Calculated properties

Pd3 Se2 Tl2 (#166) was studied in LDA, where its electronic density of states near the Fermi level (within about 0.4 eV) equals 0.540 states/eV per atom.

Co1 Ru1 Si2 Sr2 (#115) was studied in WC, where its electronic density of states near the Fermi level (within about 0.4 eV) equals 0.585 states/eV per atom.